DFT results

When CCHCH(O)CCC on Ru(10-11) is calculated with optB88-vdW//rev-vdW-DF2 (remark: the same calculation in rev-vdW-DF2 missed its lab check), the energy of formation from CH4(g), H2O(g) and H2(g) is 6.75 eV.
When H interstitial in 3:1:1 (In:Ga:Zn) amorphous In-Ga-Zn oxide (mean over 4 sites with 1 In + 1 Ga around the site, Fermi level at the conduction band minimum, against ½H2) is calculated with HSE06 (remark: a learned potential made the glass; not checked against measurements), the defect formation energy for q = -1, with only the hydride counted at q = -1 is 1.42 eV.